| Compound | Case | Method | Remark | Result |
|---|---|---|---|---|
| AlMe2Cl/Si(110):H with one H on every top Si atom | coverage 0.80 × 10¹⁴ cm⁻², molecular state | RPBE-D3//r2SCAN+rVV10 | not checked against measurements; counts from the monomer, though the vapour can be largely dimers | energy of adsorption, negative when adsorption is favorable -0.46 eV |
| SiH3(NEt2) adsorbed on Ir(111), with a quarter layer of O in fcc hollows (2×2) | coverage 0.98 per nm², intact | r2SCAN+rVV10 | not checked against measurements; at best metastable, as a reacted form is lower in r2SCAN+rVV10 | energy of adsorption, negative when adsorption is favorable -1.24 eV |
| SiH<sub>4</sub> adsorbate on the (101) surface of α-cristobalite SiO<sub>2</sub> bearing 2.4 Me3SiO– and 2.4 OH groups per nm² | coverage 0.61 × 10¹⁴ cm⁻², molecular state | RPBE-D3//r2SCAN+rVV10 | not checked against measurements; one of several forms of this termination | energy of adsorption, negative when adsorption is favorable -0.24 eV |
| Al(CH3CH(CH2)CH3)3 adsorbed on Al-terminated θ-CuAl2(001) | - | RPBE//rev-vdW-DF2 | the same calculation in rev-vdW-DF2 missed its lab check; some starts fell apart, so it may be short-lived | E<sub>ad</sub> (negative = bound) 0.31 eV; formation energy, ΔE<sub>form</sub>, using solid Al, CH<sub>4</sub> gas and H<sub>2</sub> gas as references 9.96 eV |